When TaBiBa2O6 in I4/m (with the lattice vectors of Sr2BiTaO6) is calculated with LDA, the ⟨dNN⟩ is 2.126 Å and the average Ba-site bond length (4 nearest neighbors) is 2.646 Å.